Computed values

Q: What does r2SCAN meta-GGA give for orthorhombic MnCo5 (No. 65)?
A: The worst-axis ρ0λ is 12.5 ×10⁻¹⁶ Ω m² and the spin polarisation of the current is 54 %.

Task: estimate the r2SCAN+rVV10 result for tetragonal Cs2TaAt6 (No. 139).
Answer: NN Ta–At separation 2.86 Å and NN Cs–At separation 4.12 Å

Task: estimate the r2SCAN+rVV10 result for orthorhombic Ba2SnSbS5 (No. 36).
Answer: Ba 5p PDOS per atom integrated over occupied states 6.0, centre of gravity of the occupied Ba 5p states with respect to the Fermi energy -13.67 eV, Sn 5s PDOS per atom integrated over occupied states 1.4, centre of gravity of the occupied Sn 5s states with respect to the Fermi energy -8.06 eV, Sn 5p PDOS per atom integrated over occupied states 2.0 and Sb 5s PDOS per atom integrated over occupied states 1.9

Task: estimate the r2SCAN meta-GGA result for orthorhombic Ta6VFe5 (No. 65).
Answer: magnetic moment 0.42 μB/atom

Q: What does r2SCAN meta-GGA give for Mg5Pt2Ag (Pbam)?
A: The bare intraband plasma frequency ħω_p is 5.58 eV, the minimum principal-axis bare plasma energy ħω_p,min is 5.36 eV, the energy of the lowest-lying plasmon is 10.68 eV, the −Re(ε)/Im(ε) at a wavelength of 633 nm is 2.2, the fraction of incident sunlight absorbed by an opaque specimen is 20 % and the T_lum (film thickness 10 nm) is 37 %.

Task: estimate the r2SCAN+rVV10 result for triclinic C18H14F2N2Si (No. 2).
Answer: C 2p PDOS per atom integrated over occupied states 2.9, DOS-weighted average of E − E_VBM over occupied C 2p states -4.18 eV, F 2p PDOS per atom integrated over occupied states 5.6 and DOS-weighted average of E − E_VBM over occupied F 2p states -4.80 eV

Task: estimate the r2SCAN+rVV10 result for C18H34MnN4O14 (P-1).
Answer: mean N Bader volume 15.4 Å^3, mean H Bader volume 4.1 Å^3, mean Mn Bader volume 9.9 Å^3, mean C Bader volume 8.8 Å^3 and mean O Bader volume 17.4 Å^3

Q: What does r2SCAN meta-GGA give for CsScH2As2O8 (P21/c)?
A: The mean Cs Bader volume is 35.8 Å^3, the mean Sc Bader volume is 8.4 Å^3, the mean H Bader volume is 1.8 Å^3, the mean As Bader volume is 7.7 Å^3 and the mean O Bader volume is 16.5 Å^3.

Task: estimate the r2SCAN meta-GGA result for HfCu6Si2 (P4/mmm).
Answer: atomic volume 12.9 A^3/atom

Q: What does r2SCAN+rVV10 give for C2H6MnO6P2 (P-1)?
A: The average Mn Bader charge is 1.61 e, the average H Bader charge is 0.26 e, the average C Bader charge is -0.68 e, the average P Bader charge is 3.66 e and the average O Bader charge is -1.52 e.

Task: estimate the r2SCAN+rVV10 result for C9H10Cl2CuN2 (P-1).
Answer: separation of the two highest valence bands in the VBM spin channel 0.03 eV

Q: What does r2SCAN+U give for rhombohedral NiFe2(PO4)3 (No. 167)?
A: The ΔEf is -2.04 eV atom⁻¹.

Q: What does r2SCAN+U give for rhombohedral Cd2FeSbO6 (No. 146)?
A: The in-plane (ab) electron effective mass is 0.29 mₑ and the electron effective mass along c is 0.30 mₑ.

Q: What does HSE06 hybrid DFT give for orthorhombic (NH4)3Ta2(NH)3Cl7 (No. 63)?
A: The theoretical Eg is 3.33 eV.

Task: estimate the r2SCAN meta-GGA result for the 193Ir Mössbauer spectrum of ZrCoIrAl (F-43m).
Answer: Ir isomer shift δ (vs. Ir metal) 1.13 mm/s

Q: What does r2SCAN meta-GGA give for RbNaSO4 (P31c)?
A: The electron effective mass m* is 0.58 mₑ.